Calculated properties

Crystal & System & Theory & Remark & F Bader charge (ground state) [e] & F Bader charge (core-hole state, incl. hole charge) [e] & Extra electrons in the adsorbate's Bader volumes with the core hole relative to the ground state (overestimate of charge transfer) \\
\hline
clean AlN(10$\bar{1}$0) surface & F atom (in BF2; bonded to B, and to Al of the surface) of reacted BF3 (split into BF2 (on Al and N) and F (on Al)), coverage = 1.08/nm2 & r2SCAN on r2SCAN+rVV10 geometries & other products may be lower & -0.89 & -0.08 & 0.21 \\